{"compound": "Ti2SnO6", "space_group": "#162", "method": "r2SCAN+U+rVV10", "theoretical minimum direct band gap [eV]": 2.94}
{"compound": "RbGe", "space_group": "#218", "method": "r2SCAN meta-GGA", "magnetic moment [μB/atom]": 0.00}
{"compound": "RbAg3Te2", "space_group": "#12", "method": "r2SCAN meta-GGA", "magnetic moment [μB/atom]": 0.00}
{"compound": "Cd2ZnTe3", "space_group": "Cc", "method": "HSE06 hybrid DFT", "theoretical minimum direct band gap [eV]": 1.76}
{"compound": "TiNiSi-type MnCoSi", "method": "r2SCAN+DMFT at 600 K with a fixed double counting", "magnetic-ion contribution to the states at the poorer edge of the DMFT gap (0 if there is no gap or a wide band sets it) [%]": 0.00, "mean long-time local moment on manganese in dynamical mean-field theory [Bohr magnetons]": 2.54}
{"compound": "chalcopyrite ZnSnP2(001) slab", "method": "r2SCAN meta-GGA", "specific surface energy [J m⁻²]": 0.86}
{"compound": "CaNi2GeAs(001) slab", "space_group": "#107", "system": "treated as non-magnetic", "method": "r2SCAN meta-GGA", "specific surface energy [J m⁻²]": 1.09}
{"compound": "inverse Heusler Fe2CoSi(210) slab", "space_group": "#216", "method": "r2SCAN meta-GGA", "work function [eV]": 4.34}